{"compound": "Sc2ZnGa", "space_group": "P4/mmm, tetragonal", "system": "Sn incorporated on the Ga sublattice, 1 out of 8", "method": "r²SCAN", "substitution energy [eV]": 0.21}